molybdenum-doped tetragonal ZrO2 (P42/nmc), 12.5% of cation sites occupied by Mo, with compensating vacancies on 6.25% of cation sites, fully relaxed Zr26Mo4O64 supercell, one special quasi-random structure by r²SCAN+rVV10 (remark: the tetragonal cell is distorted, and is tetragonal only on average) → mean Mo charge state from Bader partitioning, positive for electron loss 2.83 e, mean Zr charge state from Bader partitioning, positive for electron loss 2.70 e, mean O charge state from Bader partitioning, positive for electron loss -1.27 e